Simulation summary

r2SCAN gives hexagonal Sc₆ZnSb₂ (P6̄2m) a bulk modulus of 73 GPa.